DFT results

Crystal & Space group & System & Functional & Remark & Result \\
\hline
cubic CdO$_{2}$ & - & - & HSE06 & - & volume 12.6 Å^3/atom \\
AgAuCd4Ga2O8 & C2 & - & LDA & doubtful: it includes the strain energy of another functional's geometry & formation energy from the elements -1.13 eV atom⁻¹ \\
Hf$_{3}$AlCN & P$\bar{3}$m1, #164 & Hf$_{\mathrm{i}}$ (q = 0) center, supercell size: 48 atoms & optB88-vdW & - & density of electronic states g(E) within roughly 0.4 eV on either side of the Fermi level 0.352 states/eV per atom \\
Cd$_{3}$CoO$_{4}$ & Pm$\bar{3}$m, #221 & - & WC & not the ground state & density of electronic states g(E) within roughly 0.4 eV on either side of the Fermi level 0.526 states/eV per atom; spin polarization near the Fermi level -83.45 %; largest on-site spin moment 2.564 μB \\
LaScSe$_{2}$ & R$\bar{3}$m, #166 & (11$\bar{2}$0) slab, 11.9 Å thick film & LDA & - & workfunction 2.96 eV \\
Ti$_{6}$In$_{2}$O & Fm$\bar{3}$m, #225 & (111) slab, 19.1 Å thick film & PBEsol & - & surface energy 2.11 J m-2 \\
Sc$_{4}$FeAl$_{3}$ & P4/mmm, #123 & - & r2SCAN & - & density of electronic states g(E) within roughly 0.4 eV on either side of the Fermi level 0.360 states/eV per atom \\
Ir8Pt & I4/mmm & - & HSE03 & - & density of electronic states g(E) within roughly 0.2 eV on either side of the Fermi level 0.853 states/eV per atom \\